According to DFT (LDA), RbK₄AuP₂ (R3̄m) (remark: without LO-TO splitting) has a maximum zone-center phonon frequency (no LO-TO splitting) of 321 cm^-1.

At the DFT-r2SCAN level, YGaF₆ (Fm3̄m) shows a static relative permittivity of 5.7.

At the GFN1-xTB (tight binding) level, ordered Sn₀.₂₅Ge₀.₇₅ (P3m1) (-3% strain applied along the [112̄0] axis) shows a volume per atom of 25.8 A^3/atom.

At the DFT-PBEsol level, In₃Ga₂AlN₆ (Pmm2) shows a Voigt–Reuss–Hill shear modulus of 74.37 GPa, an aggregate Young's modulus Y (VRH) of 193.4 GPa, a ν_VRH of 0.300, a calculated Vickers hardness (empirical relation) of 11.23 GPa and a longitudinal sound velocity vl (polycrystalline) of 6.442 km/s.

According to DFT-PBEsol, Li₂RhIn (F4̄3m) has a volume per atom of 15.1 A^3/atom.

At the DFT-r2SCAN level, Lu₂Nb₂S₃O₅ (P1) shows an orientationally averaged effective hole mass (harmonic average) of 0.929 m_e and a highest zone-center phonon frequency of the computed cell of 752.0 cm^-1.

At the PET-OMAD-S (machine-learned potential) level, ordered Zn₀.₅Mg₀.₅S (P4/mmm) shows a volume per atom of 16.6 A^3/atom.

At the DFT-r2SCAN level, LaFeO₃ (lanthanum orthoferrite) (Imma) shows a total magnetic moment per atom of 0.98 Bohr magnetons per atom. Experiment gives LaFeO3 (orthorhombic perovskite, Pnma) a saturation moment per atom of 0.0088 μB (single crystal, in a saturating field, weak ferromagnetic moment of canted antiferromagnet, bulk).